| formula | system | method | remark | result |
|---|---|---|---|---|
| amorphous SiO2 surface with an OH density of 4.1 nm⁻² | reaction O-H* + Mo(C6H6)2 → O-Mo(C6H6)(C6H6·H)* at a full inhibitor layer of bis(dimethylamino)dimethylsilane (bound by SiMe2(NMe2)2 + H* → SiC4H12N* + C2H7N; 2.1 per nm²), less one molecule per cell,, slab cell with a surface area of 1.45 nm² | HSE06-D3(BJ)//r²SCAN+rVV10 | not checked against measurements; a spectator ligand has slipped on or left its metal; one patch of a glass that a learned potential made; the reference layer relaxed to a lower form; the slab has a lower form | activation energy from the adsorbed state 2.16 eV |
| Cl-covered Si(001)-2×1 | reaction H2(g) + Cl* → H* + HCl(g) (exchange with a surface group; the two bonds swap partners) at a surface Si atom, 2.36 nm² cell | ωB97M-V//r²SCAN+rVV10 | not checked against measurements | activation barrier relative to the adsorbed state 2.08 eV; ETS − E(separated reactants) 2.04 eV; energy barrier of the reverse surface reaction, from adsorbed products 1.45 eV |